ordered ZnS$_{0.4}$Se$_{0.2}$Te$_{0.4}$ (Cm), under biaxial strain of +2% in the (001) plane | DFT-r2SCAN | wavenumber of the lowest-lying optical phonon at the Brillouin zone centre (negative if imaginary) 54.56 cm^-1
aluminum niobate (AlNbO$_{4}$) (I$\bar{4}$m2), Imm2 before geometry optimization | r2SCAN+D3(BJ) | wavenumber of the lowest-lying optical phonon at the Brillouin zone centre (negative if imaginary) 176.6 cm^-1 | one-third of the trace of the high-frequency dielectric tensor 4.537 | static refractive index n(0) averaged over directions 2.130 | double refraction (n$_{e}$ − n$_{o}$) 0.009